Computed values

We ran optB88-vdW//r²SCAN+rVV10 on the reaction Mo(NMe2)4 → Mo(NMe2)3* + NMe2* (Mo(NMe2)4 = tetrakis(dimethylamido)molybdenum) at a full inhibitor layer of acetic acid (bound by AcOH → C2H3O* + O* + ½ H2; 3.9 per nm²), less one molecule per cell, on bare molybdenum(110) (1.54 nm² surface unit cell) (remark: not checked against measurements) and found that its saddle-point energy relative to the isolated reactants is -1.35 eV, its ETS(inhibited) − ETS(uninhibited), each at its best site is 2.49 eV and its reaction energy to the adsorbed products, relative to the separated reactants is -1.95 eV.

We ran rev-vdW-DF2//r²SCAN+rVV10 on the reaction SiH2Cl* + H* → SiH2* + HCl(g) (elimination from an adsorbed fragment; the group's Cl leaves with the other site's H) at two neighbouring atoms of a step's edge (Si-SiH2Cl and Si-H) on otherwise H-covered Si(001)-2×1 with unrebonded SB steps (4.73 nm² cell) (remark: not checked against measurements) and found that its reaction energy to infinitely separated products (best site among those sampled) is 1.88 eV.

We ran r²SCAN on zirconium titanium arsenide (ZrTiAs) (No. 139) (r2SCAN-relaxed structure) and found that its average carrier speed at the Fermi level is 4.57 ×10⁵ m/s.

We ran B2GP-PLYP-D3(BJ)//ωB97X-D3(BJ) on the gas-phase dissociative ionization e⁻ + GaMe2(Me-amd) → GaMe(Me-amd)⁺ + CH3 + 2 e⁻ (Me-amd: N,N'-dimethylacetamidinato) (remark: not checked against measurements) and found that its thermochemical threshold at 0 K is 8.35 eV.

When perovskite CaZrO3 ((110) film at -2% biaxial strain, space group Pnma) is calculated with DD-PBE0 on r²SCAN+rVV10 geometries (remark: not checked against measurements), the theoretical electronic band gap is 6.06 eV.

We ran scalar-relativistic ωB97M-V on an isolated B⁰–S⁰ atom pair (lowest state found, referenced to the free atoms) (remark: not checked against measurements) and found that its interaction energy ΔE_int at 1.3 Å is -2.350 eV and its interaction energy ΔE_int at 1.4 Å is -4.531 eV.

We ran HSE06 on r²SCAN geometries on an O atom (bonded to 1 In, 2 Ga and 1 Zn; 3.76 Å from the defect) at an O vacancy (charge 0; the missing O was bonded to 3 Ga; nearest metals Ga at 1.7 Å, Ga at 1.9 Å, Ga at 2.4 Å, Ga at 2.8 Å and Zn at 3.3 Å) in amorphous phase of InGaZnO₄ (3 K/ps quench) (remark: such values missed their lab check; a learned potential made the glass) and found that its electric quadrupole coupling constant C_Q of the O-17 nucleus is -3.62 MHz.

We ran r²SCAN-D4//ωB97X-D3(BJ) on the gas-phase ion-pair formation e⁻ + SiHMe(OEt) → SiMe(OEt)⁺ + H⁻ + e⁻ (remark: not checked against measurements) and found that its thermochemical threshold at 0 K is 9.35 eV.

We ran rev-vdW-DF2 on tmeda adsorbed on Ni(111) (tmeda: tetramethylethylenediamine) (remark: this method missed its lab check on binding energies) and found that its Gibbs adsorption energy within the harmonic approximation at 200 °C and 10 Pa is -0.07 eV, its Gibbs adsorption energy within the harmonic approximation at 300 °C and 10 Pa is 0.24 eV and its Gibbs adsorption energy within the harmonic approximation at 400 °C and 10 Pa is 0.54 eV.

We ran r²SCAN on HSE06 geometries on a nearest-neighbor Mg_Ga–Va_Ga pair in hexagonal GaN (charge -1, spin 3/2, about C1 symmetry, nucleus: Ga with 4 N at 1.93 to 1.95 Å, 3.85 Å from the atom with the most spin) (remark: the isotropic part lacks core polarization; in a test radical the isotropic part was over 25% off the all-electron value) and found that its ⁶⁹Ga isotropic hyperfine coupling is -33.3 MHz and its axial hyperfine coupling constant b of ⁶⁹Ga (with A∥ = a + 2b) is -0.36 MHz.

When a Pt_Hf center in hafnium zirconium oxide (HfZrO₄) (No. 7) (total magnetic moment 1 μB for q = -1 and 0 μB for q = -2, metastable configuration at q = -2) is calculated with HSE (remark: one vibration describes it poorly; such barriers missed their lab check, and real ones can be far lower), the classical e⁻ capture barrier (CCD curve crossing, q_initial = -1) is 0.28 eV and the nonradiative electron capture barrier in the Marcus approximation, charge state -1 before capture is 0.21 eV.

When the etch step (*O)3SiBr + H2O(g) → (*O)2SiBr(OH) + *OH (H2O breaking the Si-O back bond) on α-cristobalite SiO₂(101) surface with 4.9 single silanols/nm² (1.63 nm² supercell) is calculated with r²SCAN+rVV10, the bond length d_Si–O in the product for the bond formed in the reaction is 1.63 Å and the bond length d_O–H in the product for the bond formed in the reaction is 0.97 Å.

When a P_Si center in β-Si₃N₄ (defects of charge +1 at 1 × 10²⁰ cm⁻³, no scattering by free electrons or holes) is calculated with PBEsol (partly with r²SCAN force constants) + T-matrix and Boltzmann transport (remark: the same calculation in r2SCAN missed its lab check on dopants that give free carriers; the defect's scattering is probably a little low; this method makes the pure crystal's conductivity far too high), the in-plane (⊥ c) lattice thermal conductivity at 300 K is 105 W/m·K and the lattice thermal conductivity along the c axis at 300 K is 240 W/m·K.

We ran B2GP-PLYP-D3(BJ)//ωB97X-D3(BJ) on gaseous Ir(thd) (name: (2,2,6,6-tetramethyl-3,5-heptanedionato)iridium) (remark: not checked against measurements; a ground state's spin is unsure; spin-contaminated) and found that its adiabatic electron affinity EA_ad is 0.59 eV.

When tetragonal P42/nmc ZrO₂ with Si substituting 6.25% of the cations (on a (111) polar-phase template at +2% epitaxial strain, in its own energetically favored orientation, one Zr₃₀Si₂O₆₄ quasirandom configuration) is calculated with r²SCAN (remark: the same calculation in r2SCAN+rVV10 missed its lab check; the tetragonal cell is distorted, and is tetragonal only on average), the relative phase energy with the monoclinic film taken as zero is -51.7 meV per formula unit.

When Al₀.₆₇Sc₀.₃₃N (wurtzite), La content 2.08% of cation sites (fully relaxed, single Al₃₁Sc₁₆LaN₄₈ SQS) is calculated with GGA-PBEsol, the c-axis longitudinal acoustic velocity with piezoelectric stiffening is 8.34 km/s.

We ran r²SCAN on oxygen interstitial defect in a-Ga-Zn-O, Ga/Zn = 2/1 (charge 0, as a peroxide ion, with O bonded to Ga at 1.89 Å, Zn at 2.22 Å, and O bonded to Ga at 1.86 Å, Zn at 2.05 Å) (remark: a learned potential made the glass) and found that its bond length d(O-O) is 1.492 Å, its largest harmonic vibrational wavenumber with only the defect atoms free to move is 881 cm^-1 and its mean Bader charge on those oxygen atoms is -0.70 e.

We ran detailed balance with unit sticking on rev-vdW-DF2 on SiCl3N(CH3)2 adsorbed on Si-terminated tetragonal MoSi2(112) (remark: this method missed its lab check on binding energies) and found that its log10 k_des (s⁻¹) at 200 °C is 9.0, its log10 k_des (s⁻¹) at 300 °C is 10.6 and its log10 k_des (s⁻¹) at 400 °C is 11.7.

We ran ωB97M-V/SMD//B3LYP-D4 on the aqueous reaction HF + H16OSi10 (SMILES O[SiH]1[SiH]2[SiH2][SiH]3[SiH2][SiH]([SiH2]2)[SiH2][SiH]1[SiH2]3) → H15FOSi10 (SMILES O[Si]1(F)[SiH]2[SiH2][SiH]3[SiH2][SiH]([SiH2]2)[SiH2][SiH]1[SiH2]3) + H2 (undissociated molecules at 1 mol/L in pure water, no explicit solvent) (remark: checked against only a few measurements; the continuum hydrates HF too weakly) and found that its reaction Gibbs energy ΔrG at 25 °C is -106.8 kJ mol⁻¹ and its electronic reaction energy is -104.2 kJ mol⁻¹.

We ran GGA-PBEsol on O at the fcc Ir Σ9 (221)[11̄0] symmetric tilt GB (solute coverage of one atom per 0.89 nm²) (remark: only its sign in r2SCAN was checked against measurements) and found that its effect of solute on work of separation, per solute atom, Rice-Wang (positive = cohesion-enhancing, negative = embrittling), without solute rearrangement to other surface sites is -2.74 eV.

We ran r²SCAN on a nearest-neighbor Si_Hf–Hᵢ pair in hafnon (HfSiO₄) (charge -1, C1 symmetry, local vibrational mode: the highest of 4, mainly a stretch of Si-H) and found that its Δω_harm (H→D at the defect) is -763.4 cm^-1, its harmonic H/D frequency ratio with the defect's H replaced by D is 1.388 and its ²⁸Si→³⁰Si isotope shift of the harmonic frequency for the defect's Si atom is -3.2 cm^-1.

When rock salt AlN with B on 8.33% of the cation sites (stress-free, one quasi-random Al44B4N48 cell) is calculated with LDA (remark: not checked against measurements), the a-axis lattice constant is 4.017 Å.

We ran CCSD(T)//ωB97X-D3(BJ) on the reaction MoS₂(g) → MoS(g) + S(g) (remark: not checked against measurements; some of this molecule's thresholds have a large triples correction) and found that its BDE at 0 K is 4.72 eV.

When an O atom (bonded to 2 In and 1 Ga; 2.69 Å from the defect) at an O vacancy (charge 0; the missing O was bonded to 1 Ga and 2 Zn; nearest metals Ga at 1.6 Å, Zn at 1.7 Å, Zn at 1.8 Å, In at 3.0 Å and Ga at 3.4 Å) in amorphous In-Ga-Zn oxide (In:Ga:Zn = 5:1:3) is calculated with HSE06 on r²SCAN geometries (remark: such values missed their lab check; a learned potential made the glass), the electric quadrupole coupling constant C_Q of the O-17 nucleus is 4.93 MHz.